1. bare Ni(111), ordered monolayer of the phosphonic acid C8H19O3P (R-PO(OH)2 → RPO3* + H2, R = octyl), 4.81 molecules per nm², 1 per cell: optB88-vdW on rev-vdW-DF2 geometries (remark: not checked against measurements; uncertain by about 0.2 μB) adsorption-induced change in the spin magnetic moment of the ferromagnetic slab 0.7 μB per molecule